| Compound | Space group | Case | Theory | Result |
|---|---|---|---|---|
| Sr4Nb3VO12 | Im-3m, no. 229 | O 1s core level | r2SCAN+U | Fermi-level-referenced binding energy (BE) 530.69 eV |
| TiGeSi | C2/c, no. 15 | Ge 3d core level, reference: germanium, in space group 227 | r2SCAN meta-GGA | Fermi-level-referenced binding energy (BE) 28.69 eV; ΔBE -0.67 eV; initial-state component of the XPS chemical shift -0.34 eV; BE shift due to core-hole screening -0.33 eV |